WRu3O8 (R-3); MACE-MPA-0 (machine-learned potential); bulk modulus 265 GPa
In4NP2Sb (P-4m2); PET-OMat-S (machine-learned potential); bulk modulus 59 GPa
hcp Au; DFT (PBEsol); bulk modulus 173 GPa; vs experimental value: Au (fcc, Fm-3m): bulk modulus = 167 GPa (298 K)
intermetallic PtAg2Cu3 (P4mm); PET-OMat-S (machine-learned potential); bulk modulus 130 GPa
LiTi3S6 (lithium titanium sulfide) (P-3m1); GFN1-xTB (tight binding) (remark: doubtful: it relaxed to a cell whose proportions differ from the given one's by over 8%); bulk modulus 48 GPa
Fe2SeS (Pmc21); MACE-MPA-0 (machine-learned potential); bulk modulus 56 GPa
intermetallic Li3Ga (Fm-3m); PBE+D3; bulk modulus 28 GPa
L12 Ni3Pt (Pm-3m); MACE-MPA-0 (machine-learned potential); bulk modulus 213 GPa
Y2Si3N4O3 (P-421m); DFT (PBE); bulk modulus 155 GPa
Lu2GaAlO6 (lutetium gallium aluminum oxide) (R3); MACE-MPA-0 (machine-learned potential); bulk modulus 150 GPa
GaBP2 (P3m1); DFT (r2SCAN); bulk modulus 113 GPa
PbGe15 (P3m1); GFN1-xTB (tight binding); bulk modulus 65 GPa